Calculated properties

AlB$_8$Mg$_2$Ta [P6/mmm] / r2SCAN meta-GGA / net spin moment: 0.0 Bohr magnetons per atom
AsSSc [Pnma] / r2SCAN meta-GGA / net spin moment: 0.0 Bohr magnetons per atom
CaSrZn$_2$ [Pmc2$_1$] / r²SCAN+rVV10 / net spin moment: 0.0 Bohr magnetons per atom
IrTiZr [Imma] / r2SCAN meta-GGA / net spin moment: 0.0 Bohr magnetons per atom
Li$_4$O$_5$Te [P-1] / r2SCAN meta-GGA / net spin moment: 0.0 Bohr magnetons per atom
Sr3Pd2 [I4/mmm] / r²SCAN+rVV10 / net spin moment: 0.0 Bohr magnetons per atom
F$_4$FeZn [P2/c] / r²SCAN+U / net spin moment: 0.0 Bohr magnetons per atom
tolovkite (IrSSb) / r²SCAN+rVV10 / net spin moment: 0.0 Bohr magnetons per atom
P$_2$Se$_6$Sr$_2$ [P2$_1$/c] / r²SCAN+rVV10 / net spin moment: 0.0 Bohr magnetons per atom
MgO$_3$Te [R-3] / r2SCAN meta-GGA / net spin moment: 0.0 Bohr magnetons per atom
Ba$_2$S$_2$Se$_2$Sn [Ama2] / r²SCAN+rVV10 / net spin moment: 0.0 Bohr magnetons per atom
Cu$_4$KSb$_2$ [R-3m] / r²SCAN+rVV10 / net spin moment: 0.0 Bohr magnetons per atom
wolframite-type O$_4$ScTa / HSE06 hybrid DFT / net spin moment: 0.0 Bohr magnetons per atom
ScAlO3 [P63cm] / HSE06 hybrid DFT / net spin moment: 0.0 Bohr magnetons per atom
HfMoAl [Cmcm] / r2SCAN meta-GGA / net spin moment: 0.0 Bohr magnetons per atom
In$_3$S$_2$Se$_2$ [C2/m] / r2SCAN meta-GGA / net spin moment: 0.0 Bohr magnetons per atom
LiO$_2$RbZn [I-4m2] / r²SCAN+rVV10 / net spin moment: 0.0 Bohr magnetons per atom
anti-CdI2-type OTi$_2$ / r²SCAN+D4 / net spin moment: 0.0 Bohr magnetons per atom
AsMnNi$_5$ [P4/mmm] / r²SCAN+rVV10 / net spin moment: 0.7 Bohr magnetons per atom
CTa$_2$Zr [P4/nmm] / r2SCAN meta-GGA / net spin moment: 0.0 Bohr magnetons per atom
Ga$_2$MnO$_4$ [Imma] / r2SCAN meta-GGA / net spin moment: 0.0 Bohr magnetons per atom
CsPd$_2$Sb [P6$_3$/mmc] / r²SCAN+rVV10 / net spin moment: 0.0 Bohr magnetons per atom
Sc5Pt4Ge6 [Immm] / r2SCAN meta-GGA / net spin moment: 0.0 Bohr magnetons per atom
Li8RhO6 [R-3] / r2SCAN meta-GGA / net spin moment: 0.0 Bohr magnetons per atom
Au$_{10}$BaPb [I4$_1$/amd] / r2SCAN meta-GGA / net spin moment: 0.0 Bohr magnetons per atom
Ni3(PO4)(P2O7) [P21/c] / r2SCAN meta-GGA / net spin moment: 0.0 Bohr magnetons per atom
Sc5MoN6 [C2/m] / r2SCAN meta-GGA / net spin moment: 0.0 Bohr magnetons per atom
V3CrC [C2/m] / r2SCAN meta-GGA / net spin moment: 0.0 Bohr magnetons per atom
Ge$_3$Pt$_2$ [P-4c2] / r2SCAN meta-GGA / net spin moment: 0.0 Bohr magnetons per atom
Au$_2$BaSe$_4$Si [I222] / r²SCAN+rVV10 / net spin moment: 0.0 Bohr magnetons per atom
LiO$_6$RuSr$_3$ [R-3c] / r2SCAN meta-GGA / net spin moment: 0.0 Bohr magnetons per atom
INaNiO$_6$ [P312] / r²SCAN+U / net spin moment: 0.0 Bohr magnetons per atom